First-principles data

ωB97X-D3(BJ) gives the gas-phase protolysis TiCpCl3 + HCOOH → Ti(HCOO)Cl3 + CpH a Ti–C bond distance (reacting bond, first reactant) of 2.32 Å, a first-reactant Mayer bond order for the Ti–C bond that undergoes reaction of 2.13, a Hirshfeld partial charge on the Ti atom of the first reactant of 0.35 e, a r(H-O) for the reacting bond of reactant 2 of 0.97 Å and a H-O Mayer BO (reacting bond, reactant 2) of 0.95.
r²SCAN predicts that the Ti-C pair (Ti on Co's site and interstitial C) in Co in Fm-3m (108-site supercell) has a distance between the titanium and carbon atoms in the most energetically favorable arrangement found of 2.05 Å.
ωB97X-D3(BJ) gives the transition state for the insertion reaction Ti(CH₃)Cl₃ + SiF₂ → Ti(SiF₂CH₃)Cl₃ in the gas phase (singlet reaction channel) a breaking titanium–carbon bond distance of 2.04 Å, a Mayer bond order (MBO) of the Ti–C bond being broken of 1.16, a length of the developing titanium–silicon bond of 3.35 Å, a Ti–Si Mayer bond order (forming bond) of 0.15, a length of the developing silicon–carbon bond of 3.27 Å and a Si–C Mayer bond order (forming bond) of 0.03.
ωB97X-D3(BJ) gives the transition state of the gas-phase ligand exchange Ti(CH3)2Cp2 + AlCl3 → Ti(CH3)2CpCl + AlCpCl2 (step 2 of 2 on the singlet surface) a scissile Ti–C bond distance of 3.56 Å, a Ti-C Mayer bond order (bond broken by the reaction) of 0.04, a scissile Al–Cl bond distance of 2.37 Å, an Al-Cl Mayer bond order (bond broken by the reaction) of 0.53, a Ti–Cl separation for the bond created by the reaction of 2.36 Å and a Mayer bond order of the Ti–Cl bond formed in the reaction of 0.72.
ωB97X-D3(BJ) gives the transition state of the gas-phase ligand exchange TiCpCl3 + Al(CH3)3 → Ti(CH3)Cl3 + Al(CH3)2Cp (step 1 of 2 on the singlet surface) a scissile Ti–C bond distance of 2.37 Å, a Ti-C Mayer bond order (bond broken by the reaction) of 1.35, a scissile Al–C bond distance of 2.03 Å, an Al-C Mayer bond order (bond broken by the reaction) of 0.69, a Ti–C separation for the bond created by the reaction of 2.42 Å and a Mayer bond order of the Ti–C bond formed in the reaction of 0.54.
ωB97X-D3(BJ) gives an intermediate in the gas-phase ligand-exchange reaction Ti(CH₃)Cl₃ + Al(C₂H₅)₃ → Ti(C₂H₅)Cl₃ + Al(C₂H₅)₂(CH₃) (singlet state, old and new bonds both present) a scissile Ti–C bond distance of 2.43 Å, a Ti-C Mayer bond order (bond broken by the reaction) of 0.52, a scissile Al–C bond distance of 2.04 Å, an Al-C Mayer bond order (bond broken by the reaction) of 0.61, a Ti–C separation for the bond created by the reaction of 2.42 Å and a Mayer bond order of the Ti–C bond formed in the reaction of 0.53.
ωB97X-D3(BJ) predicts that the saddle point of the gas-phase Ti(CH₃)Cl₃ + (CH₃)₂NNH₂ → Ti(CH₃N(CH₃)NH)Cl₃ + CH₄ protolysis step (singlet reaction channel) has a breaking titanium–carbon bond distance of 2.33 Å, a Mayer bond order (MBO) of the Ti–C bond being broken of 0.69, a breaking hydrogen–nitrogen bond distance of 1.20 Å, a Mayer bond order (MBO) of the H–N bond being broken of 0.45, a length of the developing titanium–nitrogen bond of 2.05 Å and a Ti–N Mayer bond order (forming bond) of 0.98.